Computed values

Mo diffusion along the fcc Ir Σ3[11̄0](111) STGB / PBEsol (remark: the same calculation in r2SCAN missed its lab check) / migration barrier of the pair of substitutional Mo and a vacancy on Ir sites (along [1-10]) 2.77 eV / migration barrier of the pair of substitutional Mo and a vacancy on Ir sites (along [11-2]) 2.77 eV